Simulation summary

We ran r2SCAN+rVV10 on triclinic NbSnO₃ (P1̄) (no spin) and found that its ρ is 5.96 g/cm3, its cohesive energy of the solid is 6.09 eV/atom and its DOS at the Fermi level is 0.081 per eV per atom.

We ran r2SCAN+rVV10 on monoclinic GeS₄ (C2) and found that its ρ is 2.69 g/cm3, its energy relative to competing phases is 22 meV per atom and its cohesive energy of the solid is 3.49 eV/atom.

When Sn5Ge4 (P-3m1) is calculated with DFT (r2SCAN), the ρ is 5.52 g/cm3, the energy relative to competing phases is 37 meV per atom, the cohesive energy of the solid is 3.50 eV/atom and the DOS at the Fermi level is 0.02 per eV per atom.

We ran DFT (r2SCAN) on monoclinic VSr₂O₄F (P2₁/c) and found that its ρ is 4.29 g/cm3, its energy relative to competing phases is 16 meV per atom and its cohesive energy of the solid is 5.90 eV/atom.

We ran DFT (r2SCAN) on orthorhombic ZrSr₂Se₄ (Pnma) and found that its ρ is 4.86 g/cm3, its energy relative to competing phases is 59 meV per atom and its cohesive energy of the solid is 4.74 eV/atom.

When monoclinic Ti₅Cr₃O₁₆ (Cm) is calculated with r2SCAN+U, the ρ is 4.45 g/cm3 and the energy relative to competing phases is 45 meV per atom.

We ran DFT (r2SCAN) on orthorhombic Au₂PdV₃ (Pmmn) and found that its ρ is 11.69 g/cm3, its energy relative to competing phases is 76 meV per atom, its cohesive energy of the solid is 4.28 eV/atom and its DOS at the Fermi level is 0.63 per eV per atom.

When Bi4O5S (Ccc2) is calculated with DFT (r2SCAN), the ρ is 8.76 g/cm3, the energy relative to competing phases is 16 meV per atom and the cohesive energy of the solid is 3.78 eV/atom.